DFT results

Q: What does RPBE on r2SCAN geometries give for Na migration by the vacancy mechanism in Ti2AlC (space group P63/mmc) (on Al's site, paired with a vacancy of Al) (remark: not checked against measurements; a structure wasn't relaxed in its final electronic state)?
A: The solute–vacancy binding energy (positive = attractive) is 0.07 eV.

Task: estimate the PBEsol result for the band of the C-C stretch of CH bonded to two C and Hf (mixed with the bend of CH bonded to two C and Hf; the 2nd highest in wavenumber of 3 such; 6 modes per cell) at the reacting site after the step N-H* + Hf(MeCp)2Me(OMe) → N-Hf(MeCp)2(OMe)* + CH4 on β-Si3N4(0001) surface terminated with 6.0 NH2 and 6.0 NH per nm² (computational cell 1.5 nm² in area) (remark: not checked against measurements; the product may have lower forms; rough, from few k-points).
Answer: sum of the two in-plane components of the infrared intensity per cell 25 km/mol